- 4H-SiC in P63mc, Y on Si's site, 4H polytype, quasi-cubic (k) Si site, neutral, 1 unpaired electron: r2SCAN + T-matrix (remark: not checked against measurements; leaves out scattering by the defect's spin or reorientation; rough, as its electronic state depends on the k-points) ν_res, lowest resonant scattering frequency of phonons, sharp or broad, from phase shifts 3.0 THz